Computed values

DFT-PBEsol run on SnGe2Si3N8 in No. 5, -2% biaxial strain in the (001) plane finished: distance from tin to the furthest atom in its first coordination sphere = 1.982 Å, strain along the (001) plane normal = 1.251 %
DFT-r2SCAN run on ordered PdSn0.5Ge0.5 in No. 31, -1% uniaxial strain along [100] finished: distance from tin to the furthest atom in its first coordination sphere = 3.132 Å, average lateral strain = 0.410 %